DFT results

With r²SCAN, we obtain for the (110) surface of ordered Sr₀.₅Ca₀.₅CO₃ (Pmc2₁) a surface energy of 0.64 J/m2.

Calculations on the (101̄0) surface of ordered Mg₀.₅Zn₀.₅O (P3m1) with r²SCAN yield a surface energy of 1.31 J/m2.

With r²SCAN, we obtain for the (100) surface of strontium palladium silicide SrPd₄Si (Pnma) a surface energy of 1.25 J/m2.

With r²SCAN, we obtain for the (100) surface of AgPF6 (Fm-3m) (remark: perhaps lowered by a distortion) a surface energy of 0.11 J/m2.

Calculations on the (310) surface of potassium pentafluorobismuthate(III) (Pnma) with r2SCAN+rVV10 yield a surface energy of 0.37 J/m2.

With r2SCAN+U+rVV10, we obtain for the (110) surface of Ti2SnO6 (Pbcn) a surface energy of 1.53 J/m2.

Calculations on the (110) surface of cubic perovskite cesium tin trichloride with r2SCAN+rVV10 (remark: may be polar) yield a surface energy of 0.54 J/m2.

With r2SCAN+rVV10, we obtain for the (102̄) surface of GeHgS (P2₁/m) a surface energy of 0.30 J/m2.

With r2SCAN+rVV10, we obtain for the (211) surface of zinc rhodium oxide (Fd3̄m) (remark: may be polar) a surface energy of 2.16 J/m2.

With r²SCAN, we obtain for the (001) surface of gadolinium aluminate perovskite (Pnma) a surface energy of 1.75 J/m2.

Calculations on the (201) surface of Ti2TaSi2 (P4/mbm) with r²SCAN yield a surface energy of 2.38 J/m2.

With r²SCAN, we obtain for the (011) surface of lanthanum thorium silicide La₃Th₃Si₄ (Amm2) a surface energy of 1.11 J/m2.